Crystal	Symmetry	Method	Result
AgGa7	Fm-3m, #225	r2SCAN	density of states at the Fermi level 0.28 per eV per atom
Cr4ZnGaC2	P-6m2, #187	r2SCAN	number of electrons in occupied 3d states per Cr atom 5.0; occupied Cr 3d band centre relative to E_F -2.48 eV; number of electrons in occupied 3d states per Zn atom 10; occupied Zn 3d band centre relative to E_F -7.05 eV; number of electrons in occupied 4s states per Ga atom 1.1; occupied Ga 4s band centre relative to E_F -6.44 eV
Ti8MoBi2	C2/m	r2SCAN	elastic modulus c11 141 GPa; elastic modulus c12 63.1 GPa; elastic modulus c13 55.6 GPa; elastic modulus c22 190 GPa; elastic modulus c23 81.6 GPa; elastic modulus c33 173 GPa
CaAl3	Pmmn, #59	r2SCAN	density of states at the Fermi level 0.36 per eV per atom
Ni3Pt	Pnma, #62	r2SCAN	mean atoms-in-molecules (AIM) basin volume for Ni 10.6 Å³; mean atoms-in-molecules (AIM) basin volume for Pt 16.3 Å³
SrFe3Ge2	P6_3/mmc, #194	r2SCAN	unscreened free-electron (Drude) plasma energy 4.25 eV; lowest principal unscreened plasma frequency 1.48 eV; position of the lowest plasmon resonance 14.86 eV; −ε_1/ε_2 at 633 nm 0.35; fraction of incident sunlight absorbed by an opaque specimen 46 %; daylight transmittance of a 10 nm film 42 %
TaRhGe	F-43m, #216	r2SCAN	conduction-band density-of-states effective mass 0.67 m_e; effective density of states in the conduction band at 300 K 1.4e+19 per cm³; energy difference between the first and second conduction bands 0.40 eV; hole effective mass m_p* 0.95 m_e; valence-band density-of-states effective mass 5.5 m_e; effective density of states in the valence band at 300 K 3.3e+20 per cm³
Ag4Zn5Ga2	C2/m, #12	r2SCAN	E_form 0.03 eV atom⁻¹